r2SCAN+rVV10 run on Ge2ON2 (Cmc21) finished: theoretical VBM–CBM gap = 3.40 eV
r2SCAN run on γ-NaAlO2 finished: theoretical VBM–CBM gap = 4.42 eV
HSE06 run on Li3Cd28VSe32 (R3) finished: theoretical VBM–CBM gap = 1.29 eV
r2SCAN run on RbWF6 (R-3) finished: theoretical VBM–CBM gap = 0.66 eV
r2SCAN run on Y2Se3 (Ia-3) finished: theoretical VBM–CBM gap = 2.21 eV
r2SCAN run on Lu2CTe (R-3m) finished: theoretical VBM–CBM gap = 0.00 eV
HSE06 run on phenakite-type Li2MoO4 finished: theoretical VBM–CBM gap = 6.12 eV
r2SCAN run on GdHf6NbO16 (P1) finished: theoretical VBM–CBM gap = 3.68 eV
r2SCAN+rVV10 run on Cs2La3BiTe4 (Immm) finished: theoretical VBM–CBM gap = 1.03 eV
r2SCAN+rVV10 run on K2LiGdH6 (Fm-3m) finished: theoretical VBM–CBM gap = 2.47 eV
HSE06 run on Mn2GeO6 (Cmmm) finished: theoretical VBM–CBM gap = 1.89 eV
r2SCAN run on Fe5AlSi4 (P4/mmm) finished: theoretical VBM–CBM gap = 0.00 eV
HSE06 run on La3Mg3HfTaO12 (Ia-3) finished: theoretical VBM–CBM gap = 5.98 eV
HSE06 run on Sr2HfO4 (Pbca) finished: theoretical VBM–CBM gap = 5.69 eV
HSE06 run on SrLaSiO3N (Pnma) finished: theoretical VBM–CBM gap = 4.31 eV
r2SCANh run on SrCu2Si2 (I4/mmm) finished: theoretical VBM–CBM gap = 0.00 eV